At the DFT (r2SCAN) level, CuAl<sub>2</sub>PN<sub>4</sub> (space group I-42m) shows a V/N of 10 Å^3/atom.
At the r²SCAN+rVV10 level, mercury beryllium telluride (HgBe<sub>2</sub>Te<sub>3</sub>) (space group Cmc2<sub>1</sub>) shows a V/N of 26 Å^3/atom.
At the DFT (r2SCAN) level, DyPdIn intermetallic (space group P-62m) shows a V/N of 22 Å^3/atom.
According to DFT (r2SCAN), Pd5Pb2Ge (space group Pbam) has a V/N of 18 Å^3/atom.
At the r²SCAN+rVV10 level, LiInSeS (space group P-3m1) shows a V/N of 24 Å^3/atom.
According to DFT (r2SCAN), scandium hafnium nitride (Sc<sub>5</sub>HfN<sub>4</sub>) (space group C2/m) has a V/N of 14 Å^3/atom.
At the HSE06+D3 level, mercury tungsten telluride (HgW<sub>2</sub>Te<sub>4</sub>) (space group R-3m) shows a V/N of 24 Å^3/atom.
At the DFT (r2SCAN) level, Ag<sub>2</sub>CuReO<sub>4</sub>Te (space group P2<sub>1</sub>2<sub>1</sub>2<sub>1</sub>) shows a V/N of 21 Å^3/atom.